First-principles data

| formula | symmetry | case | functional | remark | result |
|---|---|---|---|---|---|
| amorphous InGaZnO4 of low density (5.24 g/cm³) | - | O atom (bonded to 2 In and 1 Ga; 3.58 Å from the defect) at interstitial H (charge +1; as a hydroxyl; nearest metals In at 2.6 Å, In at 2.6 Å, In at 2.9 Å, Ga at 3.1 Å and In at 3.1 Å) | DFT (r2SCAN) | such values missed their lab check; a learned potential made the glass | ¹⁷O quadrupole coupling C_Q (eQV_zz/h) 2.85 MHz; quadrupolar asymmetry parameter η$_Q$ 0.32 |
| a-Al$_2$O$_3$ with a surface OH coverage of 7.2 per nm² | - | reaction [C6H5N]H* + MoO2Br2 → [C6H5N]MoO2Br* + HBr at a full inhibitor layer of aniline (bound by aniline + OH* → C6H6N* + H2O; 4.5 per nm²), less one molecule per cell,, 1.11 nm² surface unit cell | r2SCAN+rVV10 | not checked against measurements; one patch of a glass that a learned potential made; the slab has a lower form | apparent activation energy relative to the separated reactants 0.44 eV; E$_{TS}$ − E$_{IS}$, with the adsorbed state as initial state (IS) 1.16 eV; E(adsorbed products) − E(separated reactants) -0.03 eV; reaction energy from the separated reactants to the separated products 0.10 eV |
| cubic iridium (Ir) | No. 225 | free-standing 1.73 nm thick (100) film, 9 ML thick | RPBE on rescaled r2SCAN geometries | this method missed its lab check on elements' work functions | workfunction ϕ 5.41 eV |
| surface reaction CH$_3$N(CH$_2$)CH$_3$(ads) + O(ads) → CH$_3$N(CH)CH$_3$(ads) + OH(ads) on W(110) | - | - | harmonic transition-state theory on optB88-vdW//rev-vdW-DF2 | the same calculation in rev-vdW-DF2 missed its lab check on barriers | log10 of the forward rate constant in s⁻¹ at 200 °C, per site at unit coverages -1.1; log10 of the forward rate constant in s⁻¹ at 300 °C, per site at unit coverages 1.4; log10 of the forward rate constant in s⁻¹ at 400 °C, per site at unit coverages 3.1; log10 of the reverse reaction rate per site in s⁻¹ at unit coverages and 300 °C 8.5 |
| hexagonal lanthanum(III) oxide | - | Mn-for-La substitution (Mn$_{La}$), net magnetization 2 μB (q = +2), 3 μB (q = +1) | hybrid DFT (HSE06) | one charge is never the lowest (negative U); the carrier changes its orbital on the way; the host also self-traps holes; from an extrapolated curve; such barriers missed their lab check, and real ones can be far lower | hole capture barrier E$_b$ (classical, CCD, initial charge state q = +1) 0.00 eV |
| a-SiO$_2$ with a surface OH coverage of 4.1 per nm² | - | reaction [C2H2N3]* + MoO2Cl2 → Cl* + [C2H2N3]MoO2Cl at a full inhibitor layer of 1,2,4-triazole (bound by triazole + OH* → C2H2N3* + H2O; 3.4 per nm²), 1.45 nm² surface unit cell | HSE06-D3(BJ)//r2SCAN+rVV10 | not checked against measurements; from a constrained structure, not a true saddle; one patch of a glass that a learned potential made; the slab has a lower form | apparent activation energy relative to the separated reactants 0.60 eV; E$_{TS}$ − E$_{IS}$, with the adsorbed state as initial state (IS) 1.74 eV |
| interstitial Na in amorphous Cu$_{50}$Ta$_{50}$ | - | relaxed from the largest voids, site-averaged | DFT (r2SCAN) | a learned potential made the glass | QTAIM charge of Na at the saddle point of the hop with the smallest migration barrier 0.72 e; atoms-in-molecules (AIM) volume of Na at the saddle of the easiest diffusion jump 6.9 Å3; on-site magnetic moment of sodium at the saddle point of the lowest-activation-energy hop 0.0 μB; nearest-neighbour distance of Na at the saddle point of the lowest-barrier hop 2.38 Å |
| monoclinic hafnium dioxide | - | P-for-O substitution (P$_{O}$), charge 0, spin 1/2, on the O site with 3 Hf at a mean 2.08 Å, about C1 symmetry, nucleus: P with 4 Hf at 2.42 to 2.78 Å and 3 O at 2.59 to 2.76 Å, part of the defect and with the most spin | r2SCAN on HSE06 geometries | this charge is never the stable one | spin density integrated over the atom's Voronoi cell 0.613 electrons |
| solid B3N3H12 (SMILES [BH2-]1[NH2+][BH2-][NH2+][BH2-][NH2+]1) | - | molecular crystal, space group Pbcm, 4 formula units per primitive cell | rev-vdW-DF2 | this method missed its lab check on differences between like compounds; this functional's sublimation energies depend on the pseudopotentials | sublimation energy excluding zero-point and thermal contributions 123.4 kJ mol⁻¹; ΔH$_{sub}$(298 K) 118.8 kJ mol⁻¹; crystal dissociation energy into unrelaxed monomers 129.4 kJ mol⁻¹; monomer relaxation energy E(optimized) − E(crystal geometry) -6.0 kJ mol⁻¹ |
| wz-AlN with a cation-site Fe concentration of 4.17% | - | fully relaxed, single Al$_{46}$Fe$_2$N$_{48}$ SQS | DFT (PBEsol) | the same calculation in HSE06 missed its lab check | calculated band gap E$_g$ (counting any defect levels) 1.21 eV |
| gaseous AlCl2Br | - | name: bromodichloroaluminium | binary-encounter-Bethe (BEB) theory on Hartree-Fock orbitals with an ωB97M-V threshold | not checked against measurements | total electron impact ionisation cross-section at 100 eV 11.5 Å²; total electron impact ionisation cross-section at 200 eV 8.75 Å²; total electron impact ionisation cross-section at 500 eV 4.94 Å²; total electron impact ionisation cross-section at 1000 eV 2.95 Å² |
| the aqueous oxidation of the Si-H bond of SiH-H on an edge of a ten-atom cage cut from silicon and capped with H, as on a (100) face (a cluster model of silicon) by peracetic acid | - | 3 further explicit waters, etchant at 1 mol/L, multistep oxidation | PBE0-D3(BJ)/SMD//B3LYP-D4 | this method missed its lab check; the change with temperature is unreliable | common logarithm of the transition-state theory (TST) rate per bond per second in 1 molar etchant at 80 °C -5.7 |